Calculated properties

* the gas-phase protolysis Al(CH3)3 + (CH3)2NNH2 → Al(CH3N(CH3)NH)(CH3)2 + CH4: PBE0-D3(BJ)//ωB97X-D3(BJ) ΔH_r(T = 298 K) -103.6 kJ mol⁻¹
* gas-phase ligand exchange Mo(CH2CHCH2)Cp(CO)2 + Al(CH3)3 → Mo(CH3)Cp(CO)2 + Al(CH2CHCH2)(CH3)2: PW6B95-D3(BJ)//ωB97X-D3(BJ) (remark: not checked against measurements) ΔH_r(T = 298 K) 152.6 kJ mol⁻¹
* reaction RhCl3(g) + SiH3N(CH3)2(g) → Rh(N(CH3)2)Cl2(g) + SiH3Cl(g) (ligand exchange): PBE0-D3(BJ)//ωB97X-D3(BJ) (remark: not checked against measurements; a ground state's spin is unsure) ΔH_r(T = 298 K) -96.2 kJ mol⁻¹
* formation of RuCl(CO)3 and SiCl4 from RuCl2(CO)3 and SiCl3 via gas-phase abstraction: PW6B95-D3(BJ)//ωB97X-D3(BJ) (remark: the same calculation in ωB97M-V missed its lab check on transition metals' reaction enthalpies) ΔH_r(T = 298 K) -161.2 kJ mol⁻¹
* the gas-phase protolysis WCl5 + HBr → WBrCl4 + HCl: PW6B95-D3(BJ)//ωB97X-D3(BJ) (remark: the same calculation in ωB97M-V missed its lab check on transition metals' reaction enthalpies; strong spin-orbit coupling is left out) ΔH_r(T = 298 K) -6.3 kJ mol⁻¹
* the gas-phase protolysis Sn(N(CH3)2)4 + HCOOH → Sn(N(CH3)2)3(HCOO) + HN(CH3)2: r2SCAN-D4//ωB97X-D3(BJ) ΔH_r(T = 298 K) -69.4 kJ mol⁻¹
* formation of YCl2 and CH3Cl from YCl3 and CH3 via gas-phase abstraction: CCSD(T)//ωB97X-D3(BJ) (remark: the same calculation in ωB97M-V missed its lab check on transition metals' reaction enthalpies) ΔH_r(T = 298 K) 169.6 kJ mol⁻¹
* gas-phase reaction Hf(CH3)2Cp2 + Si(OH)3(Si(OH)3) → Hf(Si(OH)3)(CH3)Cp2 + Si(OH)3(CH3), second reactant: a molecular model of an oxygen vacancy, which is an Si-Si bond; surface modeled: silica: ωB97M-V//ωB97X-D3(BJ) (remark: not checked against measurements) ΔH_r(T = 298 K) -48.8 kJ mol⁻¹, reaction Gibbs energy Δ_rG at 100 °C and 1 bar -54.4 kJ mol⁻¹, reaction Gibbs energy Δ_rG at 200 °C and 1 bar -55.4 kJ mol⁻¹, reaction Gibbs energy Δ_rG at 300 °C and 1 bar -56.1 kJ mol⁻¹, reaction Gibbs energy Δ_rG at 400 °C and 1 bar -56.8 kJ mol⁻¹
* the gas-phase protolysis SiBr4 + HN(CH3)2 → SiBr3N(CH3)2 + HBr: CCSD(T)//ωB97X-D3(BJ) ΔH_r(T = 298 K) -2.4 kJ mol⁻¹
* protolytic elimination of HCl from InCl3 + H2O2 to form In(OOH)Cl2 in the gas phase: PW6B95-D3(BJ)//ωB97X-D3(BJ) ΔH_r(T = 298 K) 82.8 kJ mol⁻¹
* exchange reaction Ti(CH3)3Br(g) + Al(CH3)3(g) → Ti(CH3)4(g) + Al(CH3)2Br(g): PW6B95-D3(BJ)//ωB97X-D3(BJ) (remark: not checked against measurements) ΔH_r(T = 298 K) 32.8 kJ mol⁻¹
* the gas-phase ligand exchange ReF6 + AlCl3 → ReClF5 + AlCl2F: CCSD(T)//ωB97X-D3(BJ) (remark: not checked against measurements; strong spin-orbit coupling is left out) ΔH_r(T = 298 K) -24.6 kJ mol⁻¹
* the gas-phase ligand exchange GeH4 + TiCl4 → GeH3Cl + TiHCl3: PBE0-D3(BJ)//ωB97X-D3(BJ) (remark: not checked against measurements) ΔH_r(T = 298 K) 108.5 kJ mol⁻¹
* protolytic elimination of HBr from TaBr3I2 + HI to form TaBr2I3 in the gas phase: r2SCAN-D4//ωB97X-D3(BJ) (remark: the same calculation in ωB97M-V missed its lab check on transition metals' reaction enthalpies) ΔH_r(T = 298 K) 12.7 kJ mol⁻¹
* exchange reaction YCl3(g) + SiH2Cl2(g) → YHCl2(g) + SiHCl3(g): PBE0-D3(BJ)//ωB97X-D3(BJ) (remark: not checked against measurements) ΔH_r(T = 298 K) 138.0 kJ mol⁻¹
* protolytic elimination of CH4 from Sn(CH3)4 + N2H4 to form Sn(NH2NH)(CH3)3 in the gas phase: CCSD(T)//ωB97X-D3(BJ) ΔH_r(T = 298 K) -23.7 kJ mol⁻¹
* protolytic elimination of HCl from RhCl3 + CH3SH to form Rh(CH3S)Cl2 in the gas phase: CCSD(T)//ωB97X-D3(BJ) (remark: the same calculation in ωB97M-V missed its lab check on transition metals' reaction enthalpies; a ground state's spin is unsure; a large T1 diagnostic) ΔH_r(T = 298 K) -80.9 kJ mol⁻¹
* Rh(C2H4)(acac) + CH3OH → RhH(C2H4)(CH3O)(acac) (gas phase, oxidative addition), acac: acetylacetonate: PW6B95-D3(BJ)//ωB97X-D3(BJ) (remark: the same calculation in ωB97M-V missed its lab check on transition metals' reaction enthalpies) ΔH_r(T = 298 K) -26.1 kJ mol⁻¹
* protolytic elimination of CH4 from Ta(CH3O)(CH3)2Cl2 + CH3OH to form Ta(CH3O)2(CH3)Cl2 in the gas phase: PW6B95-D3(BJ)//ωB97X-D3(BJ) (remark: the same calculation in ωB97M-V missed its lab check on transition metals' reaction enthalpies) ΔH_r(T = 298 K) -171.9 kJ mol⁻¹
* protolytic elimination of HBr from NbBr5 + H2O2 to form Nb(OOH)Br4 in the gas phase: CCSD(T)//ωB97X-D3(BJ) (remark: the same calculation in ωB97M-V missed its lab check on transition metals' reaction enthalpies) ΔH_r(T = 298 K) -29.5 kJ mol⁻¹
* O-atom transfer IrCl3(g) + N2O(g) → IrOCl3(g) + N2(g): r2SCAN-D4//ωB97X-D3(BJ) (remark: the same calculation in ωB97M-V missed its lab check on transition metals' reaction enthalpies; strong spin-orbit coupling is left out) ΔH_r(T = 298 K) -182.8 kJ mol⁻¹
* gas-phase protolysis Mo(CH2CHCH2)Cp(CO)2 + (CH3)2NNH2 → Mo(CH3N(CH3)NH)Cp(CO)2 + CH3CHCH2: PW6B95-D3(BJ)//ωB97X-D3(BJ) (remark: the same calculation in ωB97M-V missed its lab check on transition metals' reaction enthalpies) ΔH_r(T = 298 K) 0.7 kJ mol⁻¹
* the gas-phase oxidative addition Ir(Me-amd)(CO) + H2 → IrH2(Me-amd)(CO), Me-amd: N,N'-dimethylacetamidinate: PBE0-D3(BJ)//ωB97X-D3(BJ) (remark: the same calculation in ωB97M-V missed its lab check on transition metals' reaction enthalpies) ΔH_r(T = 298 K) -184.1 kJ mol⁻¹
* the gas-phase protolysis RhCp(CO)2 + CH3CH2OH → Rh(CH3CH2O)(CO)2 + CpH: r2SCAN-D4//ωB97X-D3(BJ) (remark: the same calculation in ωB97M-V missed its lab check on transition metals' reaction enthalpies) ΔH_r(T = 298 K) 138.4 kJ mol⁻¹